the TS2 structure on the Ga–N cleavage pathway of Ga(OH)F(H₂O)-NHGa(OH)₂(H₂O) (a molecular model of GaN) reacting with HF in water (3 further explicit waters, etchant at 1 mol/L, a path on which the metal first binds the new group; at this point: Ga-N breaks) was studied in ωB97M-V/SMD//B3LYP-D4, where its bond order (Wiberg) of the Ga–N linkage to the departing fragment equals 0.09, its intrinsic atomic orbital partial charge on the central gallium atom equals 1.42 e and its partial charge on the leaving nitrogen from intrinsic atomic orbital analysis equals -0.99 e.